rhombohedral antimony selenide; r²SCAN+rVV10; net magnetic moment 0.00 μB per atom